r2SCAN meta-GGA run on Ba4IrO7 [C2] finished: shear modulus = 36 GPa, Young's modulus = 95 GPa
r2SCAN+rVV10 run on triclinic As7 Cs6 Rb1 S15 Si1 [P1̄] finished: volume = 31.2 Å³ per atom
HSE06 hybrid DFT run on TlLa2O2 [I4/mmm] finished: theoretical band gap = 0.33 eV
r2SCAN meta-GGA run on CrB-type CaSi [Cmcm], (010) surface finished: surface energy = 0.55 J/m²